Calculated properties

[r2SCAN+U] monoclinic NiWO4 (nickel(II) tungstate) (space group No. 13): magnetic moment = 0.00 μ_B/atom